Simulation summary

| formula | space group | system | theory | net magnetic moment [μB per atom] |
|---|---|---|---|---|
| Sr4MoFe3O12 | P4/mmm | +3% uniaxial strain along [100] | PBEsol | 0.51 |
| MoVS3Te | P3m1 | - | HSEsol | 0.17 |